Simulation summary

PET-OMAD-S (machine-learned potential) predicts that the (110) surface of Ag4HfMg5 (P4/mmm) (8.9 Å thick film) has a specific surface energy of 1.04 J/m^2.
r²SCAN predicts that the (11-20) surface of Ti4InBiN2 (P-6m2) (4.8 Å film) has a specific surface energy of 1.40 J/m^2.
r²SCAN gives the (010) surface of WNb (Amm2) (9.6 Å thick film) a specific surface energy of 3.40 J/m^2.
r²SCAN gives the (10-10) surface of AlZn2Y4Mg (R-3m) (4.4 Å thick film) a specific surface energy of 1.18 J/m^2.
MACE-MPA-0 (machine-learned potential) gives the (010) surface of Mg2ZnO3 (Cmmm) (19.1 Å film) a specific surface energy of 0.64 J/m^2.
GGA-PBEsol gives the (001) surface of NiCa2 (Cmcm) (6.0 Å thick film) a specific surface energy of 0.65 J/m^2.
r²SCAN predicts that the (001) surface of Al2IrLa (Cmcm) (14.6 Å thick film) has a specific surface energy of 1.39 J/m^2.
r²SCAN gives the (11-20) surface of AlAuNb4C2 (P-6m2) (4.7 Å thick film) a specific surface energy of 2.46 J/m^2.